DFT results

Calculations on Zr2CoNi6 (C2/m) with r2SCAN yield an average formation energy E_f for a vacancy set of 1.77 eV.
With r2SCAN, we obtain for the (111) surface of Heusler LuPd2In (Fm-3m) an E_surf of 1.46 J/m2.